Simulation summary

[r²SCAN] Ir₃Ni in P6̄m2: volume per atom = 14 A^3/atom
[r²SCAN] InSc₂S₄ in Fd3̄m: optical dielectric constant (real part, 633 nm) = 3.4, Im(ε) at 633 nm = 2.3
[r2SCAN+rVV10] Cu₄La₄Cs₂S₉ in C2/m: avg. Bader charge (Cs) = 0.80 e, avg. Bader charge (La) = 1.86 e, avg. Bader charge (Cu) = 0.44 e, avg. Bader charge (S) = -1.20 e
[r²SCAN] vanadyl phosphate in P4₂/mbc: hole effective mass in the ab plane = 26 mₑ, m_h* along c = 2.9 mₑ
[r²SCAN] Ca2ScAlO in P4/mmm: absorptive part of the interband relative permittivity at 3 eV = 6.6, absorptive part of the interband relative permittivity at 5 eV = 4.4
[r2SCAN with spin–orbit coupling] C16H13BN2 in P21: SOC-induced valence-band spin splitting = 0.00 meV, spin-splitting energy ΔE (CB) = 0.00 meV
[r2SCAN shifted to the HSE06 gap] CoSb3 in Im-3: refractive index n (λ → ∞) = 4.81, high-frequency dielectric constant ε_∞ = 23.1, real refractive index (589 nm) = 5.72, lowest photon energy with direct absorption coefficient α_dir ≥ 1 μm⁻¹ = 0.97 eV, calculated onset energy in excess of the band gap E_g = 0.23 eV, lowest photon energy with direct absorption coefficient α_dir ≥ 10 μm⁻¹ = 1.62 eV; vs expt.: electronic permittivity = 25 (skutterudite, approximate)
[r²SCAN] Pt₂YB in P6₂22: calculated SOC-corrected band gap = 0.00 eV
[r2SCAN shifted to the HSE06 gap] AuAgSe in Cmcm: calculated onset energy in excess of the band gap E_g = 0.06 eV, lowest photon energy with direct absorption coefficient α_dir ≥ 10 μm⁻¹ = 2.61 eV, absorption coefficient at 589 nm from direct transitions = 1.2 per μm, ideal solar cell efficiency for a 0.5 μm thick absorber with direct absorption only = 22.7 %
[r2SCAN+U] SnFeF₆ in P1̄: incompressibility = 23 GPa
[r2SCAN+U] TlCaVF6 in Imma: μ_0M = 0.17 T
[r2SCAN shifted to the HSE06 gap with spin–orbit coupling] Cu₂BiLaO₂Se₂ in P4mm: calculated onset energy in excess of the band gap E_g = 0.05 eV, lowest photon energy with direct absorption coefficient α_dir ≥ 10 μm⁻¹ = 1.79 eV, absorption coefficient at 589 nm from direct transitions = 19 per μm, ideal solar cell efficiency for a 0.5 μm thick absorber with direct absorption only = 24.1 %
[r²SCAN] Cu₃Rh in Pm3̄m: optical dielectric constant (real part, 633 nm) = -9.3, Im(ε) at 633 nm = 18
[r²SCAN] Ni₇GeSb₂ in I4/mmm: worst-axis ρ_0λ = 22.7 ×10⁻¹⁶ Ω m²
[r2SCAN+rVV10] C6H10Ba2O12S2 in P21/m: n(O 2p) per atom summed over filled states = 5.0, occupied O 2p band centre relative to the VBM = -3.96 eV, n(S 3p) per atom summed over filled states = 1.4, occupied S 3p band centre relative to the VBM = -7.34 eV
[HSE] AcCeNa₂Se₄ in P2/m: calculated minimum direct band gap = 2.97 eV